Within DFT (PBEsol), Li replacing Mg (Li$_\text{Mg}$) (7-fold site) in α-trimagnesium diantimonide (1 of 18 replaced) is found to have a lattice constant a of 4.553 Å, a lattice constant c of 7.130 Å, a mean distance from the doped site to its 7 nearest neighbours of 2.991 Å and a change in volume per atom of -0.786 %.
the half-Heusler FeSbTa(110) surface (F-43m) (film 14.7 angstroms in thickness) was studied in r2SCAN meta-GGA (remark: doubtful), where its work function equals 4.17 eV.
the AsBeLi(100) surface (P4/nmm) (film 11.3 angstroms in thickness) was studied in SCAN (remark: doubtful: it includes the strain energy of another functional's geometry), where its surface energy equals 0.65 J/m².
ordered Ga$_{0.6}$Al$_{0.4}$As$_{0.4}$P$_{0.6}$ (Cm) was studied in DFT-LDA (remark: doubtful), where its electron effective mass equals 0.35 electron masses.
C replacing N (C$_\text{N}$) (next to 2 Hf and 4 Zr) in ordered Hf$_{0.75}$Zr$_{0.25}$N (P4/mmm) (1 of 16 replaced) was studied in TPSS (remark: doubtful: it includes the strain energy of another functional's geometry), where its substitution energy equals 1.24 eV.
Te substituting for Se (site 1 of 3) in Cd2SSe (P3m1) (1 in 9) was studied in r2SCAN meta-GGA, where its lattice constant a equals 4.264 Å, its lattice constant c equals 20.92 Å, its mean distance from the doped site to its 4 nearest neighbours equals 2.782 Å and its change in volume per atom equals 1.168 %.
Sn substituting for Ga in GaAlAsSb (P3m1) (1 in 9) was studied in PBE+D3 (remark: doubtful: it includes the strain energy of another functional's geometry), where its substitution energy equals 0.65 eV.
Within rev-vdW-DF2, a 2D sheet of germanium carbide (GeC) (P-6m2) (1L nanosheet) is found to have an electron affinity of 2.96 eV.